Simulation summary

* Cs2(AsF6)Cl (R-3m): DFT-r2SCAN energy above the convex hull 21 meV/atom, crystal binding energy relative to isolated atoms 3.64 eV/atom, D<sub>calc</sub> 3.55 g/cm^3